Computed values

## CuClI(010) (P1̄), d_slab = 11.7 Å
HSE results
work function: 6.79 eV

## HfTiN2 (R-3m), neutral Hf vacancy, 28-atom cell
rev-vdW-DF2 results
density of states within about 0.4 eV of the Fermi energy: 0.296 states/eV per atom

## LaSO (Cmce)
GGA-PBEsol results
formation energy from the elements: -2.73 eV atom⁻¹

## PbTe (P63/mmc), (11-20) surface, 6.7 Å film
r²SCAN results
work function: 4.46 eV
observed: PbTe (cubic, Fm-3m): work function 5 eV (298 K)